Simulation summary

Compound & Space group & Case & measured & Theory & Result \\
\hline
Li2SiF6 & P-31m & - & - & PET-MAD-S 1.6 (machine-learned potential) & lowest optical-branch frequency at the BZ center (negative for an imaginary mode) 153.3 cm-1 \\
hexagonal FeGe & P6/mmm & -2.4% uniaxial deformation along [1-100] & unstrained FeGe (hexagonal, P6/mmm): a = 4.997 Å & r2SCAN & cell length a 4.908 Å; cell parameter along the c axis 4.121 Å; ρ 7.325 g/cc; mean distance to the closest neighbouring atom 2.470 Å; shortest Fe–neighbor distance in the first coordination shell 2.454 Å; d_max from Fe to its first coordination shell 2.515 Å \\